DFT results

Task: estimate the DFT-PBE result for Pt2AgCu5 (Cmmm).
Answer: volume 13.7 Å³/atom

Task: estimate the DFT-r2SCAN result for cubic perovskite PbSnO₃ (remark: without LO-TO splitting).
Answer: highest zone-center phonon 698 cm-1

Q: What does DFT (LDA) give for hexagonal MoSb (molybdenum antimonide) (P6̄m2)?
A: The formation energy is 0.29 eV/atom.

Q: What does r2SCAN+rVV10 give for antiperovskite Ca₃PbO (Pm3̄m) (+2% uniaxial strain along [110])?
A: The energy relative to the unstrained cell is 3.407 meV/atom and the uniaxial stress, positive in tension is 2.303 GPa.

Task: estimate the PBE+D3(BJ) result for monoclinic WMo₃S₆Se₂ (Pm) (-0.5% uniaxial strain along [010]).
Answer: hole mass (harmonic mean over directions) 0.767 m_e, energy relative to the unstrained cell 0.353 meV/atom and uniaxial stress, positive in tension -1.077 GPa

Q: What does PET-MAD-S 1.6 (machine-learned potential) give for an ultrathin sheet of TaS₂ (tantalum sulfide) (+0.75% biaxial strain in its plane) (remark: without LO-TO splitting)?
A: The highest zone-center phonon is 356 cm-1.

Q: What does DFT-PBEsol give for MgW (Cmmm) (+1.5% biaxial strain in the (001) plane, other dimensions held) (remark: without LO-TO splitting)?
A: The highest zone-center phonon is 282 cm-1.

Task: estimate the DFT-HSE06 result for cubic perovskite KNiF₃ (Pm3̄m) (+3% biaxial strain in the (001) plane, other dimensions held).
Answer: magnetic moment 0.00 μB/atom